Simulation summary

A native Si interstitial in 3C-SiC (spin state with total moment 1 μB for defect charge +3 and 2 μB for defect charge +2) was studied in HISS (remark: the spin is unsure; depends on the cell's size; from an extrapolated curve; such barriers missed their lab check, and real ones can be far lower), where its classical capture barrier from the configuration-coordinate curves (electron capture at charge +3) equals 0.35 eV. Within HISS, a substitutional Pt impurity neighboring a substitutional Se impurity in Si (spin state with total moment 1 μB for defect charge +1 and 2 μB for defect charge 0) (remark: the spin is unsure; from an extrapolated curve; such barriers missed their lab check, and real ones can be far lower) is found to have a classical capture barrier from the configuration-coordinate curves (electron capture at charge +1) of 0.46 eV and a classical capture barrier from the configuration-coordinate curves (hole capture at charge 0) of 0.83 eV. Al on Zn's site next to a vacancy of Ga in InGaZnO4 (P2/m) (with its cations ordered, net spin 1 μB at charge -1 and 0 μB at charge -2) was studied in HISS (remark: one charge is never the lowest (negative U); the same atoms are lower as another defect; from an extrapolated curve; such barriers missed their lab check, and real ones can be far lower), where its classical capture barrier from the configuration-coordinate curves (hole capture at charge -2) equals 0.13 eV. Sc on Zr's site in monoclinic ZrO2 (P21/c) (net spin 1 μB at charge 0 and 0 μB at charge -1) was studied in HSE (remark: the same atoms are lower as another defect; the carrier changes its orbital on the way; the host also self-traps holes; from an extrapolated curve; such barriers missed their lab check, and real ones can be far lower), where its classical capture barrier from the configuration-coordinate curves (hole capture at charge -1) equals 0.05 eV and its Marcus capture barrier (hole capture at charge -1) equals 0.07 eV. A substitutional P impurity at the N site neighboring a vacant Ga site in GaN (spin state with total moment 1 μB for defect charge -2 and 0 μB for defect charge -3) was studied in HISS (remark: the same atoms are lower as another defect; such barriers missed their lab check, and real ones can be far lower), where its classical capture barrier from the configuration-coordinate curves (electron capture at charge -2) equals 0.04 eV and its Marcus capture barrier (electron capture at charge -2) equals 0.05 eV. Within HSE, a substitutional Hf impurity at the Al site in theta-Al₂O₃ (C2/m) (Al site in a shell of 6 O, mean radius 1.93 Å, charge states +1 and 0 with net moments of 0 μB and 1 μB respectively) (remark: from an extrapolated curve; such barriers missed their lab check, and real ones can be far lower) is found to have a classical capture barrier from the configuration-coordinate curves (electron capture at charge +1) of 0.04 eV and a Marcus capture barrier (electron capture at charge +1) of 0.06 eV. Within HISS, a substitutional Tc impurity at the Ti site in rutile TiO₂ (P4₂/mnm) (spin state with total moment 2 μB for defect charge +1 and 3 μB for defect charge 0) (remark: the carrier changes its orbital on the way; depends on the cell's size; such barriers missed their lab check, and real ones can be far lower) is found to have a classical capture barrier from the configuration-coordinate curves (electron capture at charge +1) of 0.43 eV and a Marcus capture barrier (electron capture at charge +1) of 0.53 eV. A substitutional Cd impurity at the Ga site in β-Ga₂O₃ (Ga site in a shell of 6 O, mean radius 2.00 Å, charge states +1 and 0 with net moments of 2 μB and 1 μB respectively) was studied in DD-r²SCAN (remark: from an extrapolated curve; such barriers missed their lab check, and real ones can be far lower), where its classical capture barrier from the configuration-coordinate curves (electron capture at charge +1) equals 1.53 eV.